Calculated properties

AlBNAs (P3m1, trigonal) was studied in MACE-MPA-0 (machine-learned potential), where its V/N equals 12.7 Å3/atom.
ZnCdC$_2$O$_6$ (R32, rhombohedral) (superlattice, 2/2 stacking) was studied in SevenNet-l3i5+D3(BJ) (machine-learned potential), where its V/N equals 10.6 Å3/atom.
VSnSe2S2 (P-3m1) (4 + 4 superlattice) was studied in PBE+D3(BJ), where its V/N equals 20.9 Å3/atom.
Within SevenNet-l3i5 (machine-learned potential), K$_2$TaNbO$_6$ (R3m, rhombohedral) is found to have a V/N of 13.4 Å3/atom.
Within GGA-PBE, Ni6GaGe (P4/mmm) (2 + 2 superlattice) is found to have a V/N of 11.5 Å3/atom.
Within MACE-MPA-0 (machine-learned potential), Ga4N2PAs (Pm) is found to have a V/N of 16.7 Å3/atom.
Within PET-OMat-S (machine-learned potential), In$_6$N$_2$P$_2$SbAs (P3m1, trigonal) (superlattice, 1/1 stacking) is found to have a V/N of 24.6 Å3/atom.
InAlSbP (Pmm2, orthorhombic) was studied in DFT-LDA, where its V/N equals 26.3 Å3/atom.